Calculated properties

| compound | space group | method | energy of mixing ΔE_mix (reference states: Tl3VS4 and Tl3VSe4, both in space group I-43m) [meV/atom] |
|---|---|---|---|
| orthorhombic Tl3VSe2S2 | Fmm2 | vdW-DF2 | -3.060 |